Simulation summary

ZrO2 in the antipolar Pbca structure, dual-substituted on the cation sublattice with 6.25% Y and 6.25% Nb, no applied stress, one SQS realization with cell contents Zr28Y2Nb2O64 by HSE06 on r²SCAN+rVV10 geometries (remark: not checked against measurements) → HOMO energy relative to the polar Pca2_1 phase, anion-aligned -0.13 eV, CBM relative to the polar Pca21 phase's CBM, anion-aligned -0.10 eV
monoclinic (P21/c) ZrO2 with Cr on 6.25% of the cation sites and compensating vacancies on 1.56% of the O sites, stress-free, one quasi-random Zr30Cr2O63 cell by HSE06 on r²SCAN+rVV10 geometries (remark: not checked against measurements) → HOMO energy relative to the polar Pca2_1 phase, anion-aligned 0.12 eV, CBM relative to the polar Pca21 phase's CBM, anion-aligned -0.27 eV
ZrO2 in the tetragonal P42/nmc structure with Sb replacing 12.5% of the cations, charge-balanced by vacancies on 3.12% of the O sites, no applied stress, one SQS realization with cell contents Zr28Sb4O62 by HSE06 on r²SCAN+rVV10 geometries (remark: not checked against measurements; the tetragonal cell is distorted, and is tetragonal only on average) → HOMO energy relative to the polar Pca2_1 phase, anion-aligned -0.01 eV, CBM relative to the polar Pca21 phase's CBM, anion-aligned 0.48 eV
Ta-doped m-ZrO2 (space group P21/c), 12.5% Ta and 3.12% charge-compensating vacancies on the cation sites, no applied stress, one SQS realization with cell contents Zr27Ta4O64 by HSE06 on r²SCAN+rVV10 geometries (remark: not checked against measurements) → HOMO energy relative to the polar Pca2_1 phase, anion-aligned -0.12 eV, CBM relative to the polar Pca21 phase's CBM, anion-aligned -0.03 eV
non-polar orthorhombic (Pbcn) HfO2 with N on 9.38% of the anion sites and compensating vacancies on 4.69% of the O sites, Hf32O55N6 supercell, zero stress by HSE06 on r²SCAN+rVV10 geometries (remark: not checked against measurements) → HOMO energy relative to the polar Pca2_1 phase, anion-aligned 0.12 eV, CBM relative to the polar Pca21 phase's CBM, anion-aligned -0.72 eV
ZrO2 in the tetragonal P42/nmc structure with Yb replacing 12.5% of the cations, charge-balanced by vacancies on 3.12% of the O sites, no applied stress, one SQS realization with cell contents Zr28Yb4O62 by HSE06 on r²SCAN+rVV10 geometries (remark: not checked against measurements; 4f levels left out) → HOMO energy relative to the polar Pca2_1 phase, anion-aligned -0.07 eV, CBM relative to the polar Pca21 phase's CBM, anion-aligned 0.31 eV
non-polar orthorhombic (Pbcn) HfO2 with Sc on 3.12% of the cation sites and F on 1.56% of the anion sites, stress-free, one quasi-random Hf31ScO63F cell by HSE06 on r²SCAN+rVV10 geometries (remark: not checked against measurements) → HOMO energy relative to the polar Pca2_1 phase, anion-aligned -0.40 eV, CBM relative to the polar Pca21 phase's CBM, anion-aligned 0.02 eV
Y/Sc co-doped HfO2 (3.12/3.12 cat.%, antipolar o-phase, Pbca) with 1.56% of its O sites vacant for charge balance, no applied stress, one SQS realization with cell contents Hf30YScO63 by HSE06 on r²SCAN+rVV10 geometries (remark: not checked against measurements) → HOMO energy relative to the polar Pca2_1 phase, anion-aligned -0.12 eV, CBM relative to the polar Pca21 phase's CBM, anion-aligned -0.04 eV
antipolar orthorhombic (Pbca) ZrO2 with La on 6.25% of the cation sites, Gd on 6.25% of the cation sites and compensating vacancies on 3.12% of the O sites, stress-free, one quasi-random Zr28La2Gd2O62 cell by HSE06 on r²SCAN+rVV10 geometries (remark: not checked against measurements; the polar phase is strongly distorted; 4f levels left out) → HOMO energy relative to the polar Pca2_1 phase, anion-aligned -0.10 eV, CBM relative to the polar Pca21 phase's CBM, anion-aligned 0.08 eV
antipolar orthorhombic (Pbca) ZrO2 with Y on 6.25% of the cation sites, Sc on 6.25% of the cation sites and compensating vacancies on 3.12% of the O sites, stress-free, one quasi-random Zr28Y2Sc2O62 cell by HSE06 on r²SCAN+rVV10 geometries (remark: not checked against measurements; a more distorted form of the stress-free polar phase is lower) → HOMO energy relative to the polar Pca2_1 phase, anion-aligned -0.10 eV, CBM relative to the polar Pca21 phase's CBM, anion-aligned -0.06 eV
m-Hf0.5Zr0.5O2 (space group P21/c) with substitutional La at 12.5% and Si at 6.25% of cation sites plus charge-compensating vacancies at 3.12% of O sites, no applied stress, one SQS realization with cell contents Hf13Zr13La4Si2O62 by HSE06 on r²SCAN+rVV10 geometries (remark: not checked against measurements) → HOMO energy relative to the polar Pca2_1 phase, anion-aligned -0.12 eV, CBM relative to the polar Pca21 phase's CBM, anion-aligned -0.03 eV
Al/Ce co-doped ZrO2 (6.25/3.12 cat.%, antipolar o-phase, Pbca) with 1.56% of its O sites vacant for charge balance, no applied stress, one SQS realization with cell contents Zr29Al2CeO63 by HSE06 on r²SCAN+rVV10 geometries (remark: not checked against measurements) → HOMO energy relative to the polar Pca2_1 phase, anion-aligned -0.03 eV, CBM relative to the polar Pca21 phase's CBM, anion-aligned 0.29 eV